With HSE06//r²SCAN+rVV10, we obtain for OH-covered am-SiO2 in a rearranged geometry, with 2.8 × 10¹⁴ OH/cm² replaced by Cl (in-plane supercell area: 1.45 nm2) (remark: a rebuilt layer, which a real surface needn't reach; one patch of a glass that a learned potential made) a shift of the vacuum level from the unmodified surface, relative to the potential deep in the slab of 0.76 eV.
Calculations on Cr(CO)6 adsorbed on fluorinated monoclinic HfO2(-111), with 18.3 F per nm² (coverage 0.76 per nm², intact) with r²SCAN+rVV10 (remark: not checked against measurements; the surface is metastable, as it has a lower form; a bond of the surface opens) yield an adsorbate binding energy Eb (more negative = stronger binding) of -0.68 eV.
With rev-vdW-DF2, we obtain for adsorbed CH3C(CH)CC(CH)CH3 on Ru(10-11) (remark: this method missed its lab check) a formation energy relative to CH4(g) and H2(g) of 4.38 eV.
With rev-vdW-DF2//r²SCAN+rVV10, we obtain for the reaction Al* + 3 F* + 3 SiBr4(g) → Al vacancy + AlBr3(g) + 3 SiFBr3(g) at a top Al atom (originally bonded to 2 O and 2 F) on amorphous Al2O3 with 7.2 F per nm² (1.11 nm² cell) (remark: r2SCAN+rVV10 missed its lab check on which materials etch; one patch of a glass that a learned potential made; the surface is metastable, as it has a lower form) an energy of the overall reaction per atom removed of 2.05 eV.
With B2GP-PLYP-D3(BJ)//ωB97X-D3(BJ), we obtain for the gas-phase dissociative ionization e⁻ + GaMe3(C2H4) → GaMe2(C2H4)⁺ + CH3 + 2 e⁻ (remark: not checked against measurements) a thermodynamic threshold energy at 0 K of 8.54 eV.
Calculations on the gas-phase dissociative electron attachment e⁻ + Rh(MeCp)(C2H4) → Rh(C2H4)⁻ + MeCp with ωB97M-V//ωB97X-D3(BJ) (remark: not checked against measurements; spin-contaminated) yield a thermodynamic threshold energy at 0 K of 2.84 eV.
Calculations on the post-reaction complex for the gas-phase ligand metathesis Al(CH3)2Cl + Al(C2H5)3 → Al(C2H5)(CH3)2 + Al(C2H5)2Cl (total electron spin 0) with PW6B95-D3(BJ)//ωB97X-D3(BJ) (remark: not checked against measurements) yield a H_rel (298 K, separated reactants as zero) of -111.7 kJ mol⁻¹.
Calculations on a Ga atom (bonded to 5 O; 3.83 Å from the defect) at an O vacancy holding one H (charge +1; as H on metal; the missing O was bonded to 3 In; nearest metals In at 1.9 Å, In at 2.2 Å, In at 2.3 Å, Ga at 2.9 Å and Ga at 3.5 Å) in a-InGaZnO4 (cooling rate 3 K/ps) with r2SCAN (remark: such values missed their lab check; a learned potential made the glass) yield a C_Q (e²qQ/h) of ⁷¹Ga of 5.0 MHz and an asymmetry parameter of the nuclear quadrupole interaction of 0.22.
Calculations on the gas-phase reaction GeH3(iBu) → GeH2 + isobutane with PBE0-D3(BJ) (remark: the same calculation in ωB97M-V missed its lab check) yield an enthalpy of activation at 298 K (one step) of 235.5 kJ mol⁻¹ and an entropy change from reactants to transition state at 298 K and 1 bar, one step of 1 J/(mol K).
Calculations on the reaction SiH3(g) + H* → SiH4(g) (abstraction by a radical) at a surface C atom at a step's edge on H-covered 4H-SiC(0001) with bilayer steps (2.62 nm² cell) with transition-state theory on rev-vdW-DF2//r²SCAN+rVV10 (remark: r2SCAN+rVV10 missed its lab check on barriers; a barrierless path may exist) yield a log10 of the gas-surface reaction rate in s⁻¹ per free site at a reactant gas pressure of 1 Torr and 1100 °C of 2.7, a log10 of the gas-surface reaction rate in s⁻¹ per free site at a reactant gas pressure of 1 Torr and 1350 °C of 3.0 and a log10 of the gas-surface reaction rate in s⁻¹ per free site at a reactant gas pressure of 1 Torr and 1600 °C of 3.3.
Calculations on the band of the N-H stretch of hydrogen-bonded NH bonded to two Si (one mode per cell) at the reacting site after the step N-H* + SiMe3(NMe2) → N-SiMe2(NMe2)* + CH4 on β-Si3N4(0001) with 6.0 NH2 and 6.0 NH per nm² (1.5 nm² cell) with r²SCAN+rVV10 (remark: such values missed their lab check in r2SCAN+rVV10; the product may have lower forms; rough for a hydrogen-bonded group) yield a ν_anh (Morse estimate) of 3140 cm⁻¹.
With optB88-vdW//rev-vdW-DF2, we obtain for the reaction Ir(C2H4)2(Cp)* → Ir(C2H4)2* + (Cp)* on Al/Ir-terminated IrAl(110) (remark: the same calculation in rev-vdW-DF2 missed its lab check; the path may rise further; a lower path, on which other bonds change too, may exist; only an estimate, as no saddle converged) a forward activation barrier from the adsorbed reactant of 1.57 eV and an apparent activation barrier, referenced to the gas-phase reactant of 0.86 eV.
With rev-vdW-DF2, we obtain for the reaction of adsorbed H2O with adsorbed O to give 2 adsorbed OH on Ni(111) (remark: not checked against measurements) an energy of reaction with all species adsorbed separately of -0.25 eV.
With LAK on r²SCAN geometries, we obtain for an O atom (bonded to 1 In and 3 Zn; 3.11 Å from the defect) at an O vacancy holding one H (charge -1; as H on metal; the missing O was bonded to 1 In and 3 Zn; nearest metals Zn at 1.8 Å, Zn at 2.1 Å, In at 2.2 Å, Zn at 2.4 Å and Zn at 3.3 Å) in amorphous In-Zn oxide (In:Zn = 1:1) (remark: such values missed their lab check; a learned potential made the glass; it may ionize in a larger cell; metals trap two of the electrons, and in HSE06 such forms are almost never as stable as charge +1) an electric quadrupole coupling constant C_Q of the O-17 nucleus of -1.33 MHz.
Calculations on the gas-phase dissociative electron attachment e⁻ + RuOF → RuO + F⁻ with ωB97M-V//ωB97X-D3(BJ) (remark: not checked against measurements; a ground state's spin is unsure) yield a thermodynamic threshold energy at 0 K of 1.46 eV.
Calculations on an interstitial H atom near the interface of a Si3N4 layer on Si(001) (0.2 Å into Si, measured from interface 2, 1 N bonds (q = +1), 1 Si bonds (q = -1)) with HSE06 (remark: one site in one model; a metastable level; includes a wider rearrangement of the stack; this method missed its lab check) yield an Et − Ev (0/-1), Si of 0.00 eV, a thermodynamic transition level (0/-1), energy below the conduction band minimum of Si of 1.13 eV, an ε(0/-1) − E_VBM, a-Si3N4 of 1.43 eV and an EC − Et (0/-1, a-Si3N4) of 3.01 eV.